Simulation summary

formula; symmetry; case; theory; magnetic moment per atom [μ_B/atom]
cubic NbCo₂Zn; Fm-3m, no. 225; +2.4% (001) biaxial strain; N12; 0.17